Formula  Symmetry  Case  Method  Remark  Result
SrNi₂Ga₂  P4/nmm, no. 129  -  DFT-r2SCAN  -  average volume per atom 17.6 Å3/atom
gallium niobate  Pnc2, no. 30  -  DFT-HSE06  -  calculated band gap 4.80 eV
Sr₂PdCuAs₄  Amm2, no. 38  (110) slab, d_slab = 7.9 Å  DFT-HSE06  -  work function φ 3.80 eV
Nb3Al8  C2/m  (100) surface, 13.8 Å film  DFT-r2SCAN  -  γ_surf 2.00 J m-2
MgAgSn  F-43m, no. 216  -  DFT-PBEsol  without LO-TO splitting  top zone-centre optical mode 197 cm-1
CoNi₃Cu₂Al₆  Amm2, no. 38  neutral V(Cu) (14-fold site), 24-site supercell, all Δμ = 0 relative to the elemental phases  MS-PBEl  doubtful: it includes the strain energy of another functional's geometry  formation energy E_f 0.58 eV
Zn5SSe2Te2  I-4m2  (100) surface, 6.1 Å film  HISS+SOC  -  CBM depth below vacuum 3.28 eV
La6As2P3S  P-1  Se substituting for P (site 2 of 2), 1 in 9  DFT-r2SCAN  -  a-axis length 4.305 angstrom; b-axis length 8.611 angstrom; c-axis lattice parameter 9.622 angstrom; average bond length at the dopant site (6 nearest neighbors) 3.093 angstrom; relative change in mean atomic volume 0.089 %
Li₂BaCaP₂  P-3m1, no. 164  -  PET-MAD-S 1.6+D3(BJ) (machine-learned potential)  -  average volume per atom 21.5 Å3/atom
MgCd7S8  P3m1  -  DFT-HSE06  -  calculated largest gap near EF 2.457 eV; calculated electronic gap between occupied and empty levels 2.457 eV
Zr₃In₂Ga  P4/mmm, no. 123  -  DFT-r2SCAN  -  calculated band gap 0.00 eV
Zr₂CoZn  P4/mmm, no. 123  neutral V(Co), 32-atom supercell  PBEsol+DMFT  -  largest paramagnetic-state d-shell local moment at long times 0.683 μ_B; maximum instantaneous local moment of a d shell 1.563 μ_B
CdZnSSe  Pm, no. 6  (010) slab, d_slab = 18.1 Å  MS-PBEl  -  E_vac − E_VBM 5.72 eV
Ga₂TeSe  C2/m, no. 12  atomically thin sheet, N = 3 layers  MS0  doubtful  electron effective mass 0.21 m₀
Sc₄AgZn  P4/mmm, no. 123  -  DFT-HSE06  doubtful: it includes the strain energy of another functional's geometry  enthalpy of formation -0.19 eV atom⁻¹
La₃Cu₂  I4/mmm, no. 139  -  DFT-r2SCAN  -  DOS within ~0.2 eV of EF 1.045 states/eV per atom
dimagnesium carbide  P-3m1, no. 164  -  DFT-PBEsol  -  average volume per atom 14.7 Å3/atom
Zn₆SSe₅  Pmm2, no. 25  Te(Se) (site 2 of 3), 1 in every 10 substituted  DFT-r2SCAN  -  a-axis length 4.000 angstrom; b-axis length 12.02 angstrom; c-axis lattice parameter 5.648 angstrom; average bond length at the dopant site (4 nearest neighbors) 2.593 angstrom; relative change in mean atomic volume 2.024 %
InAl₃As₃Sb  Cm, no. 8  (010) slab, d_slab = 6.3 Å  DFT-r2SCAN  -  γ_surf 0.74 J m-2
Cr2B  I4/mcm  Ga substituting for B, 1 in 8  PET-MAD-S 1.6 (machine-learned potential)  -  substitutional energy 2.95 eV
ZrTiW₂Si₈  C222, no. 21  neutral Zr(W), 24-site supercell, all Δμ = 0 relative to the elemental phases  MS2  doubtful: it includes the strain energy of another functional's geometry  formation energy E_f -0.79 eV
SrZnSn₂  P2₁/m, no. 11  (010) slab, d_slab = 9.0 Å  DFT-PBEsol  -  work function φ 3.83 eV
GeC₂N₄  Pn-3m, no. 224  -  DFT-HSE06  doubtful: the cell is unstable against strain in DFT  stiffness matrix element C11 94.40 GPa; stiffness matrix element C12 105.4 GPa; stiffness matrix element C44 -14.09 GPa
Sc₂CoAl₃  P6₃/mmc, no. 194  -  HSE12s  -  DOS within ~0.4 eV of EF 0.383 states/eV per atom